Simulation summary

## Mn-Fe-Rh-Hg compound Mn$_{2}$Fe$_{2}$Rh$_{5}$Hg$_{3}$ (#47)
r2SCAN results
calculated band gap: 0.00 eV

## thorium platinum germanide ThPtGe (#216), (100) slab
r2SCAN results
remark: may be polar
surface energy: 1.37 J/m2